Computed values

orthorhombic Sc<sub>4</sub>InN<sub>5</sub> [Immm, #71], biaxially strained by -1.5% in the (001) plane by MACE-MPA-0+D3(BJ) (machine-learned potential) => strain energy 7.880 meV per atom, mean biaxial stress (tension positive) -7.545 GPa
hexagonal cadmium(II) sulfide, biaxially strained by -0.8% in the (0001) plane by LDA => strain energy 1.144 meV per atom, mean biaxial stress (tension positive) -0.837 GPa
rhombohedral zinc tin trioxide [R3c, #161], -0.75% [0001] uniaxial strain by GGA-PBE => strain energy 0.432 meV per atom, uniaxial tensile stress (negative in compression) -1.344 GPa
rhombohedral CdZnTe<sub>2</sub> [R3m, #160], biaxially strained by -2.25% in the (0001) plane by GGA-PBEsol => strain energy 7.911 meV per atom, mean biaxial stress (tension positive) -1.839 GPa
monoclinic Ga<sub>2</sub>AlN<sub>3</sub> [Cm, #8], biaxially strained by +1.5% in the (001) plane, cell otherwise fixed by MACE-MPA-0 (machine-learned potential) => strain energy 6.029 meV per atom, mean biaxial stress (tension positive) 5.541 GPa
trigonal Bi<sub>6</sub>TeSe<sub>5</sub> [P3m1, #156], biaxially strained by -1% in the (0001) plane by PET-OMAD-S+D3(BJ) (machine-learned potential) => strain energy 0.787 meV per atom, mean biaxial stress (tension positive) -0.465 GPa
high quartz (silicon(IV) oxide), biaxially strained by +1% in the (0001) plane by GGA-PBE => strain energy 1.218 meV per atom, mean biaxial stress (tension positive) 1.465 GPa
orthorhombic TiNbSi<sub>4</sub> [F222, #22], +0.8% [100] uniaxial strain by SevenNet-l3i5 (machine-learned potential) => strain energy 0.528 meV per atom, uniaxial tensile stress (negative in compression) 1.456 GPa
orthorhombic CdHgTe<sub>2</sub> [Pmc2<sub>1</sub>, #26], +2.4% [100] uniaxial strain by PET-OMAD-S (machine-learned potential) => strain energy 1.972 meV per atom, uniaxial tensile stress (negative in compression) 0.779 GPa
tetragonal ZrTiCu<sub>2</sub> [P4mm, #99], biaxially strained by +0.5% in the (001) plane by MACE-MPA-0 (machine-learned potential) => strain energy 0.155 meV per atom, mean biaxial stress (tension positive) 0.314 GPa
Ruddlesden-Popper distrontium stannate [I4/mmm, #139], biaxially strained by -0.75% in the (001) plane by rigid-ion Morse (force field) => strain energy 1.248 meV per atom, mean biaxial stress (tension positive) -1.810 GPa
trigonal Mo<sub>4</sub>S<sub>3</sub>Se<sub>5</sub> [P3m1, #156], biaxially strained by +1.6% in the (0001) plane, cell otherwise fixed by PBE+D3(BJ) => strain energy 7.037 meV per atom, mean biaxial stress (tension positive) 3.767 GPa
trigonal Mo<sub>2</sub>S<sub>3</sub>Se [P3m1, #156], +3% [1-100] uniaxial strain by GGA-PBE (remark: doubtful: it includes the strain energy of another functional's geometry) => strain energy 1.007 meV per atom
Ti2CuZnSi4 [P-4m2], +2.4% biaxial strain in the (110) plane by PET-OMAD-S (machine-learned potential) => strain energy 12.36 meV per atom, mean biaxial stress (tension positive) 5.780 GPa
Ru2CoNiSi8 [Cm], -2% uniaxial strain along [001] by PET-OMat-S (machine-learned potential) => strain energy 2.601 meV per atom, uniaxial tensile stress (negative in compression) -2.999 GPa
tetragonal Ni<sub>2</sub>Al<sub>5</sub> [I4/mmm, #139], +1.2% [110] uniaxial strain by GGA-PBEsol (remark: doubtful) => strain energy 0.614 meV per atom
beta-tin monotelluride, biaxially strained by +1% in the (110) plane by PBE+SOC => strain energy 1.447 meV per atom, mean biaxial stress (tension positive) 0.695 GPa
rhombohedral PbCdTe<sub>2</sub> [R-3m, #166], biaxially strained by +0.75% in the (0001) plane by PET-OMat-S (machine-learned potential) => strain energy 0.742 meV per atom, mean biaxial stress (tension positive) 0.450 GPa
trigonal CaAgGaSb<sub>2</sub> [P3m1, #156], biaxially strained by +2% in the (0001) plane, cell otherwise fixed by MACE-MPA-0 (machine-learned potential) => strain energy 6.507 meV per atom, mean biaxial stress (tension positive) 1.798 GPa
monoclinic hafnium zirconate [C2/m, #12], biaxially strained by -1% in the (010) plane by MACE-MPA-0 (machine-learned potential) => strain energy 2.595 meV per atom, mean biaxial stress (tension positive) -3.774 GPa
hexagonal lanthanum(III) oxide, uniaxial [11-20] strain of +3%, laterally clamped by GGA-PBEsol => strain energy 8.703 meV per atom, uniaxial tensile stress (negative in compression) 5.940 GPa
marcasite-type RuAs2 [Pnnm], +1.5% uniaxial strain along [010] by WC => strain energy 4.122 meV per atom, uniaxial tensile stress (negative in compression) 5.013 GPa
rhombohedral Mg<sub>2</sub>SnSiO<sub>6</sub> [R3, #146], biaxially strained by +1.5% in the (0001) plane by GGA-PBE => strain energy 5.630 meV per atom, mean biaxial stress (tension positive) 6.056 GPa
Ge3N2P2 [Pm], -2% biaxial strain in the (001) plane by GGA-PBE (remark: doubtful) => strain energy 8.101 meV per atom
hexagonal GeSb4Te7 [P-3m1], +2.25% shear strain between [11-20] and [0001] by rev-vdW-DF2 => strain energy 1.656 meV per atom, τ 0.738 GPa
trigonal MnFeSe<sub>2</sub> [P-3m1, #164], uniaxial [0001] strain of -2.4%, laterally clamped by PET-OMat-S (machine-learned potential) => strain energy 5.969 meV per atom, uniaxial tensile stress (negative in compression) -4.898 GPa
tetragonal Cd<sub>3</sub>SeTe<sub>2</sub> [I-4m2, #119], biaxially strained by +1.6% in the (001) plane by GGA-PBEsol => strain energy 1.878 meV per atom, mean biaxial stress (tension positive) 0.630 GPa
Li4TaBiNb2O12 [R3], -1.5% uniaxial strain along [0001] by rev-vdW-DF2 (remark: doubtful: it includes the strain energy of another functional's geometry) => strain energy 3.068 meV per atom
LuPdIn [P-62m], -1% biaxial strain in the (0001) plane by GGA-PBEsol (remark: doubtful) => strain energy 1.955 meV per atom
B2 MgTl, biaxially strained by -0.75% in the (001) plane by GGA-PBEsol (remark: doubtful) => strain energy 0.597 meV per atom
HfTi6N7 [C2/m], -2.4% uniaxial strain along [001] by SevenNet-0 (machine-learned potential) => strain energy 4.041 meV per atom, uniaxial tensile stress (negative in compression) -5.384 GPa
monoclinic CoPdNi<sub>2</sub> [C2/m, #12], -1% [100] uniaxial strain by EAM (force field) => strain energy 0.767 meV per atom, uniaxial tensile stress (negative in compression) -2.038 GPa